| Formula | Symmetry | Case | Functional | Electron work function [eV] |
|---|---|---|---|---|
| orthorhombic NbSeS | Pnma | (100) slab | r2SCAN+D4 | 5.78 |
| orthorhombic YPdAg | Cmcm | (010) slab | r2SCAN meta-GGA | 3.93 |
| monoclinic MnFeB | C2/m | (011) slab | r2SCAN meta-GGA | 4.77 |
| fluorite-type PtSn2 | Fm-3m | (110) surface | r2SCAN meta-GGA | 4.52 |
| monoclinic BaNi3As2 | C2/m | (111) slab, without spin polarization | r2SCAN meta-GGA | 3.43 |
| tetragonal NbPd2Pt | I4/mmm | (116) slab | r2SCAN meta-GGA | 4.48 |
| tetragonal SrAu2Ga2 | P4/nmm | (103) slab | r2SCAN meta-GGA | 3.70 |
| ZrTc2 | P63/mmc | (11-20) surface | DFT (PBEsol) | 4.34 |
| orthorhombic NaPb2Se3 | Immm | (103) slab | r2SCAN+rVV10 | 5.10 |
| hexagonal TiPtAl | P63/mmc | (11-24) slab | r2SCAN meta-GGA | 4.16 |
| rhombohedral Zr5Sn2C3 | R-3m | (01-12) slab | DFT (PBEsol) | 3.77 |
| rhombohedral AcGaN | R-3m | (10-11) slab | r2SCAN meta-GGA | 3.47 |
| tetragonal Zr2N | P42/mnm | (101) slab | r2SCAN meta-GGA | 3.04 |
| tetragonal W11Al4 | P42/mnm | (310) slab | r2SCAN meta-GGA | 4.49 |
| BaBiSb | P21/m | (10-2) surface | r2SCAN+rVV10 | 3.29 |
| tetragonal Ca2Au2Bi | P4/mbm | (210) slab | r2SCAN+rVV10 | 4.04 |